- Ga2In2Se3Te (Cm): SevenNet-0+D3(BJ) (machine-learned potential) lowest q = 0 optical phonon frequency ν_opt (minus sign if imaginary) 29.00 cm^-1
- AuAlS2 (I4/mcm): AM05 formation energy per atom -0.46 eV atom⁻¹